DFT results

HfW2RuO8 [Cmm2], (010) surface, film 6.9 angstroms in thickness by PBEsol+DMFT => largest persistent d-electron local moment in the paramagnet 0.832 μ_B, largest instantaneous d-electron local moment 1.567 μ_B, quasiparticle mass enhancement 1/Z 2.031
IrRh8 [I4/mmm], (001) surface, 5.7 Å film by PBEsol+DMFT => largest persistent d-electron local moment in the paramagnet 0.164 μ_B, largest instantaneous d-electron local moment 1.321 μ_B, quasiparticle mass enhancement 1/Z 1.253
Hf2TaRu [P4/mmm], (110) surface, film 4.5 angstroms in thickness by PBEsol+DMFT => largest persistent d-electron local moment in the paramagnet 0.064 μ_B, largest instantaneous d-electron local moment 1.496 μ_B, quasiparticle mass enhancement 1/Z 1.018
CaRu2Ga3 [Cmcm], cobalt dopant on a ruthenium site (Co_Ru), 1/8 substitution by PBEsol+DMFT => largest persistent d-electron local moment in the paramagnet 0.201 μ_B, largest instantaneous d-electron local moment 1.448 μ_B
Mn2TiSe4 [P-1] by PBEsol+DMFT => largest persistent d-electron local moment in the paramagnet 4.307 μ_B, largest instantaneous d-electron local moment 4.372 μ_B
LaCuO3 [R-3c], germanium dopant on a copper site (Ge_Cu), 1/8 substitution by PBEsol+DMFT => largest persistent d-electron local moment in the paramagnet 0.428 μ_B, largest instantaneous d-electron local moment 0.997 μ_B
VPt3Se8 [P2/m], neutral selenium-on-platinum antisite defect (Se_Pt) (site 2 of 3), 24-site supercell by PBEsol+DMFT => largest persistent d-electron local moment in the paramagnet 1.730 μ_B, largest instantaneous d-electron local moment 2.342 μ_B
pyrite-type ruthenium(IV) oxide, gold dopant on a ruthenium site (Au_Ru), 1/16 substitution by PBEsol+DMFT => largest persistent d-electron local moment in the paramagnet 0.958 μ_B, largest instantaneous d-electron local moment 1.903 μ_B
MgMn2SnO6 [R3], sulfur dopant on an oxygen site (S_O) (site 1 of 2), 1/24 substitution by PBEsol+DMFT => largest persistent d-electron local moment in the paramagnet 4.818 μ_B, largest instantaneous d-electron local moment 4.836 μ_B
WMo2SnS8 [P3m1] by PBEsol+DMFT => largest persistent d-electron local moment in the paramagnet 0.003 μ_B, largest instantaneous d-electron local moment 1.751 μ_B
CuAl2-type dichromium boride, (101) surface, film 6.5 angstroms in thickness by PBEsol+DMFT => largest persistent d-electron local moment in the paramagnet 0.492 μ_B, largest instantaneous d-electron local moment 2.089 μ_B, quasiparticle mass enhancement 1/Z 1.373
Na3Mn2SbO6 [C2/m], neutral Mn vacancy, 48-atom cell by PBEsol+DMFT => largest persistent d-electron local moment in the paramagnet 4.855 μ_B, largest instantaneous d-electron local moment 4.869 μ_B
Mo2V2STe7 [P3m1], chromium dopant on a vanadium site (Cr_V) (6-fold site), 1/6 substitution by PBEsol+DMFT => largest persistent d-electron local moment in the paramagnet 2.353 μ_B, largest instantaneous d-electron local moment 2.919 μ_B
ZrTi2V2N5 [R-3m] by PBEsol+DMFT => largest persistent d-electron local moment in the paramagnet 0.983 μ_B, largest instantaneous d-electron local moment 2.003 μ_B
ZrNi4P2 [P42/mnm], W substituting for Zr, 1 in 4 by PBEsol+DMFT => largest persistent d-electron local moment in the paramagnet 0.075 μ_B, largest instantaneous d-electron local moment 0.995 μ_B
SrNi2ZnF8 [Cmmm], hydrogen dopant on a fluorine site (H_F) (next to 2 Ni and 1 Zn), 1/32 substitution by PBEsol+DMFT => largest persistent d-electron local moment in the paramagnet 1.941 μ_B, largest instantaneous d-electron local moment 1.956 μ_B
FeIr8 [I4/mmm] by PBEsol+DMFT => largest persistent d-electron local moment in the paramagnet 1.027 μ_B, largest instantaneous d-electron local moment 2.126 μ_B, quasiparticle mass enhancement 1/Z 1.325
TiV3C2P2 [P3m1], neutral phosphorus vacancy (Vac_P) (next to 3 Ti and 3 V), 32-site supercell by PBEsol+DMFT => largest persistent d-electron local moment in the paramagnet 0.137 μ_B, largest instantaneous d-electron local moment 1.794 μ_B
MgRuIrSn [F-43m] by PBEsol+DMFT => largest persistent d-electron local moment in the paramagnet 0.080 μ_B, largest instantaneous d-electron local moment 1.362 μ_B
FeAlSi [I4mm], neutral iron-on-silicon antisite defect (Fe_Si), 27-site supercell by PBEsol+DMFT => largest persistent d-electron local moment in the paramagnet 2.114 μ_B, largest instantaneous d-electron local moment 2.385 μ_B
MAX-phase Ti2AlN by PBEsol+DMFT => largest persistent d-electron local moment in the paramagnet 0.098 μ_B, largest instantaneous d-electron local moment 1.553 μ_B
MnC2O6 [R-3], sheet, 4 layers by PBEsol+DMFT => largest persistent d-electron local moment in the paramagnet 2.975 μ_B, largest instantaneous d-electron local moment 3.172 μ_B
cubic perovskite BaNbO3 [Pm-3m], zirconium dopant on a niobium site (Zr_Nb), 25% Zr-doped by PBEsol+DMFT => largest persistent d-electron local moment in the paramagnet 0.275 μ_B, largest instantaneous d-electron local moment 1.482 μ_B
BaLaTi2O6 [P4/mmm] by PBEsol+DMFT => largest persistent d-electron local moment in the paramagnet 0.198 μ_B, largest instantaneous d-electron local moment 1.257 μ_B, quasiparticle mass enhancement 1/Z 1.394